Computed values

| Formula | Symmetry | Case | Method | Remark | Result |
|---|---|---|---|---|---|
| GdCo2Ge2 | I4/mmm | +3% shear strain between [001] and [100] | PBEsol+U | - | density of electronic states g(E) within roughly 0.4 eV on either side of the Fermi level 0.705 states/eV per atom; maximum atom-resolved spin moment 6.936 μ_B |
| HfWSi2C4 | P3m1 | ordered P3m1 structure with 20% unlike-atom pairs | LAK | - | density of electronic states g(E) within roughly 0.4 eV on either side of the Fermi level 0.324 states/eV per atom |
| MnFe2SiGe | P2/m | - | DFT (PBEsol) | - | density of electronic states g(E) within roughly 0.4 eV on either side of the Fermi level 0.931 states/eV per atom; spin polarization P close to the Fermi level -23.97 %; maximum atom-resolved spin moment 2.484 μ_B |
| MnAl6 | Cmcm | -2.4% strain along [010], no Poisson relaxation | r²SCAN+rVV10 | - | density of electronic states g(E) within roughly 0.4 eV on either side of the Fermi level 0.291 states/eV per atom; strain energy Es 6.453 meV per atom; longitudinal stress in uniaxial tension (+) or compression (−) -5.898 GPa |
| Ti7NbS8 | P-6m2 | - | WC | - | density of electronic states g(E) within roughly 0.4 eV on either side of the Fermi level 0.413 states/eV per atom |
| Pb6GeSi5 | P3m1 | - | SCAN | - | density of electronic states g(E) within roughly 0.4 eV on either side of the Fermi level 0.284 states/eV per atom |
| ZrW2MoSe3S5 | Pm | - | HSE06+D3(BJ) | doubtful: the average over energy may be far from the value at the Fermi level itself, and can even change the other way | density of electronic states g(E) within roughly 0.4 eV on either side of the Fermi level 0.156 states/eV per atom |
| ordered HfSe1.75Te0.25 | P3m1 | -4.5% biaxial (0001) strain at constant perpendicular cell length | TPSS | - | density of electronic states g(E) within roughly 0.4 eV on either side of the Fermi level 0.189 states/eV per atom |